DFT results

tin carbide (space group P63mc), (10-10) slab, 6.2 Å film with H-terminated surfaces | vdW-DF-C09 | valence band maximum below the vacuum level: 4.64 eV
15R-zinc sulfide (space group R3m), (11-20) slab, d_slab = 7.6 Å | PBEsol | valence band maximum below the vacuum level: 6.15 eV; vs measured: ZnS (phase not stated): ionisation energy = 7.5 eV